{"formula": "HgZn4SSe4", "sg": "R3m, No. 160", "case": "+1% (10-10) biaxial strain, out-of-plane dimension fixed", "xc": "CAM-B3LYP", "theoretical min. direct gap [eV]": 3.529, "elastic strain energy [meV/atom]": 2.222, "mean in-plane normal stress in the tension-positive convention [GPa]": 1.468}